First-principles data

Formula; Space group; Theory; Magnetic moment [μB per atom]
Sr2LuTaN4; P2/c; HSE06; 0.00